Calculated properties

With DFT-PBEsol, we obtain for NaCO2 (P21/c) (+1% uniaxial strain along [010]) a maximum distance from Na to its first-shell neighbors of 2.522 angstrom and a mean transverse normal strain of -0.399 %. Calculations on SnSi₂C₃ (P6₃mc) with DFT-PBEsol yield a cell volume per atom of 12.1 A^3/atom. Calculations on InScO3 (P63/mmc) (+1.5% biaxial strain in the (0001) plane, other dimensions held) with DFT-PBEsol yield an electron effective mass of 0.29 m0. With Stillinger-Weber (force field), we obtain for a sheet of MoTe2 (+2% biaxial strain in its plane) (remark: without LO-TO splitting) a highest-frequency Γ mode without LO–TO splitting of 332 1/cm. Calculations on a 2D sheet of ordered Sn₀.₅Ge₀.₅S₂ (uniaxial strain of +2% in the sheet plane, transverse to the shortest primitive vector, no Poisson relaxation) with HSEsol yield an electron affinity χ of 5.53 eV. Calculations on Cd2ZnSeTe2 (P3m1) with revPBE+D3(BJ) yield a Debye temperature from elastic constants of 155.8 K. With r2SCAN+D3(BJ), we obtain for NaEuGa₆ (P4/mmm) a net magnetization of 0.87 Bohr magnetons per atom. With DFT-PBEsol, we obtain for ordered Hf₀.₅Zr₀.₅O₂ (P2₁) (biaxially strained by +3.6% in the (010) plane) (remark: doubtful) a harmonic mean of the directional hole effective masses of 3.229 m0.